Calculated properties

At the DFT-HSE06 level, Ru2NiPtSi2 in #123 shows an atomic volume of 12.6 Å^3/atom.
According to DFT-r2SCAN, InScTl2Se4 in #10 has an atomic volume of 26.9 Å^3/atom.
At the DFT-PBEsol level, Y4Rh2Co2BC in #139 (uniaxial [001] strain of -0.5%) shows an atomic volume of 17.2 Å^3/atom.
According to SevenNet-l3i5 (machine-learned potential), CsAlS2 in #15 has an atomic volume of 32.7 Å^3/atom.